compound, space group, case, method, remark, specific surface energy [J m-2]
SrLaSnSbO7, Imma, (101) surface, DFT-r2SCAN, may be polar, 1.48
(010)-oriented Cs2MgTiO4 surface, Pca21, -, r²SCAN+rVV10, -, 0.78
(100)-oriented ZnGaAlTeSe3 surface, P1, -, r²SCAN+rVV10, may be polar, 0.57
(112)-oriented SmAu2Si2 surface, I4/mmm, -, DFT-r2SCAN, -, 1.10